karrooite (MgO5Ti2), Ta_Ti defect, 1-in-12 replacement | vdW-DF (remark: doubtful: it includes the strain energy of another functional's geometry) | substitution energy E_sub: 1.0 eV
Ca3PtZn8 in R-3m, Ag_Zn defect (6-fold site), 1-in-32 replacement | vdW-DF-cx (remark: doubtful: it includes the strain energy of another functional's geometry) | substitution energy E_sub: 0.0 eV
In4La5Sr in P4/mmm, Cd_In defect (site 2 of 2), 1-in-16 replacement | AM05 (remark: doubtful: it includes the strain energy of another functional's geometry) | substitution energy E_sub: 0.4 eV
As7GaIn6 in P1, Ge_As defect (site 3 of 4), 1-in-14 replacement | vdW-DF (remark: doubtful: it includes the strain energy of another functional's geometry) | substitution energy E_sub: 1.2 eV
LaLuO6Sc2 in Imm2, Hf_Sc defect, 1-in-6 replacement | PBEsol | substitution energy E_sub: 1.8 eV
CrB-type SiZr, Mn_Zr defect, 1-in-12 replacement | PBEsol | substitution energy E_sub: 2.7 eV
H4MnAs3NS6 in R3, O substituting for N, 1 in 4 | LDA (remark: doubtful: it includes the strain energy of another functional's geometry) | substitution energy E_sub: 1.0 eV
chalcopyrite As2CdSn, Mn_Cd defect, 1-in-8 replacement | HSE06 (remark: doubtful: it includes the strain energy of another functional's geometry) | substitution energy E_sub: -0.3 eV
Co3Fe5 in R-3m, Ru_Fe defect (next to 5 Co and 3 Fe), 1-in-20 replacement | r²SCAN+rVV10 (remark: doubtful: it includes the strain energy of another functional's geometry) | substitution energy E_sub: 0.6 eV
Zr3Pt2AuAl3 in P31m, Fe substituting for Pt, 1 in 6 | mBEEF (remark: doubtful: it includes the strain energy of another functional's geometry) | substitution energy E_sub: 2.9 eV
HgPPd5 in P4/mmm, Zn_Hg defect, 1-in-4 replacement | PBEsol | substitution energy E_sub: -0.6 eV
orthorhombic perovskite GeO3Zn, Se_Zn defect, 1-in-8 replacement | PBEsol | substitution energy E_sub: 4.4 eV
AlY2Zn in Fm-3m, Ag_Zn defect, 1-in-8 replacement | vdW-DF3-opt1 (remark: doubtful: it includes the strain energy of another functional's geometry) | substitution energy E_sub: 0.2 eV
AuPt9V2 in P4/mmm, Co_Pt defect (site 4 of 4), 1-in-18 replacement | PBEsol | substitution energy E_sub: 0.3 eV
chalcopyrite CdP2Sn, Mn_Cd defect, 1-in-8 replacement | AM05 (remark: doubtful: it includes the strain energy of another functional's geometry) | substitution energy E_sub: 0.8 eV
β-K2SO4-type Ba2O4Si, Sr_Ba defect (7-fold site), 1-in-8 replacement | HSE06 | substitution energy E_sub: -0.1 eV